Computed values

formula	space group	functional	energy of formation [eV/atom]	experimental value
Ir6BeGa4Al	C2/m	r²SCAN	-0.6	-
La₂CoVO₆	P2₁/c, No. 14	r²SCAN	-3.0	-
RhPt3Sb4	P2/m	r²SCAN	-0.5	-
Ba2ZnO3	C2/c	r²SCAN	-2.5	-
Mg₃Zn₃Te₃Se₂S	P3m1, No. 156	HSE	-1.0	-
Pd₅Pt₃As₂Te₁₄	P3̄m1, No. 164	r²SCAN	-0.3	-
SrHf₈C₂N₈	P2/m, No. 10	r²SCAN	-1.7	-
Mg₂RuF₆	P4₂/mnm, No. 136	r²SCAN	-3.0	-
CuMoO₄	C2/m, No. 12	r²SCAN+U+rVV10	-1.5	CuMoO4 (P-1): formation enthalpy -225 kcal/mol (298 K)
ZnAl4As4Se	R3m	r²SCAN	-0.7	-
CaLu₂O₄	P4₁22, No. 91	r²SCAN	-3.6	-
perovskite BaSnO₃	-	r²SCAN+rVV10	-2.6	-
KBa3Sr4Ir4Ta4O24	P-42m	r²SCAN	-2.6	-
Zn₇Be₂₄GeTe₃₂	P4̄2m, No. 111	r²SCANh	-0.5	-
Ca₅Te₃	I4/mmm, No. 139	r²SCAN+rVV10	-1.4	-
4Hc-TaSe₂	P6₃mc, No. 186	rev-vdW-DF2	-0.8	-